Calculated properties

According to PET-MAD-S 1.6 (machine-learned potential), TiV2N (P4/nmm) has a bulk elastic modulus of 188 GPa.
According to PBEsol, orthorhombic Sc2AsPO8 (Amm2) has a bulk elastic modulus of 88 GPa.
At the PET-OMAD-S (machine-learned potential) level, monoclinic Sn5Se6 (C2/m) shows a bulk elastic modulus of 37 GPa.
At the PBEsol level, GdPd2Si2 (Fmmm) shows a bulk elastic modulus of 141 GPa.